Computed values

Formula & Symmetry & System & Functional & Remark & Result \\
\hline
amorphous SiO$_2$ with a surface OH density of 4.1 nm⁻² & - & etch step (*O)3SiF + HBr(g) → (*O)2SiBrF + *OH (HBr breaking the Si-O back bond), at the Si that starts bonded to F at 1.58, O at 1.60, O at 1.61 and O at 1.63 Å, whose 1.63 Å bond breaks, 1.45 nm² cell & r2SCAN+rVV10 & not checked against measurements; one patch of a glass that a learned potential made; one site of one small amorphous model; the reference surface relaxed to a lower form; the surface is metastable, as it has a lower form & adsorption energy of the pre-reaction complex (negative if exothermic) -0.29 eV; relative energy of the product (separated reactants = 0) -0.62 eV; product energy relative to the separated reactants at the best site found -0.67 eV \\
zinc-blende gallium phosphide & F$\bar{4}$3m & zinc-cadmium pair (ZnGa–CdGa), in its lowest form at each charge & r2SCAN meta-GGA & not checked against measurements & acceptor ionization energy (0/-) 0.05 eV; pressure derivative of the (0/-1) level position above the valence-band maximum 1 meV/GPa; pressure derivative of the (0/-1) level depth below the conduction-band minimum -20 meV/GPa \\
MgCl$_2$ (10$\bar{1}$4) & - & ligand transfer Cl* + CF3COOH → CF3COO* + HCl, which hands CF3COO to a top Mg atom (originally bonded to 5 Cl), 1.56 nm² cell & ωB97M-V//r2SCAN+rVV10 & not checked against measurements & adsorption energy of the unreacted molecule (negative = exothermic) -1.00 eV; net reaction energy including product desorption, relative to the separated reactants -0.08 eV; E(adsorbed products) − E(separated reactants) -0.50 eV; E$_{des}$(product) 0.42 eV; net reaction energy including product desorption, relative to the separated reactants, for the lowest-energy surface form found -0.20 eV \\
dissociation of adsorbed CH$_3$CH$_2$OH into adsorbed CH$_2$CH$_2$OH and H on the Ir(111) surface precovered with 1.9 MeCp ligands per nm² & - & 1.61 nm² cell & r2SCAN+rVV10//rev-vdW-DF2 & not checked against measurements & energy change of the surface reaction, each species adsorbed on its own -0.24 eV \\
polar o-Hf$_{0.5}$Zr$_{0.5}$O$_2$ with 12.5% of the cations replaced by Cr and 3.12% of the O sites left vacant as compensation & - & stress-free, one quasi-random Hf14Zr14Cr4O62 cell, uniform polarization reversal with the polar and spacer layers swapping roles & HSE06 on r2SCAN+rVV10 geometries & - & calculated bandgap (at the transition state) 3.85 eV \\
Pd$_2$Si (palladium silicide) & P$\bar{6}$2m & rhenium dopant on a silicon site (ReSi), the lowest of the inequivalent sites, rich limits set by the pure elements or spontaneous vacancies, ignoring other compounds & RPBE on r2SCAN geometries & not checked against measurements & solution energy of Re under Pd-rich conditions, relative to bulk Re 2.07 eV; solution energy of Re under Si-rich conditions, relative to bulk Re 4.06 eV \\
amorphous InGaZnO_x (In/Ga/Zn molar ratio 1/1/4) & - & Zn atom (bonded to 4 O; 2.46 Å from the defect) at an O vacancy holding one H (charge -1; as H on metal; the missing O was bonded to 1 Ga and 2 Zn; nearest metals Zn at 1.4 Å, Ga at 1.8 Å, Zn at 2.0 Å, Zn at 3.4 Å and In at 3.6 Å) & HSE06 on r2SCAN geometries & such values missed their lab check; a learned potential made the glass; it may ionize in a larger cell; metals trap two of the electrons, and in HSE06 such forms are almost never as stable as charge +1 & ⁶⁷Zn quadrupole coupling C_Q (eQV_zz/h) -15.1 MHz \\
Ca$_5$Ti$_4$O$_{13}$ (Ruddlesden-Popper) & - & stress-free, space group Cmc21, the ideal Ruddlesden-Popper cell's axes a ≤ b & PBEsol on r2SCAN+rVV10 geometries & not checked against measurements & average oxygen Born charge along a -3.03 e; average Born effective charge of O along the b axis -3.03 e; average dynamical effective charge of oxygen in the c direction -2.91 e \\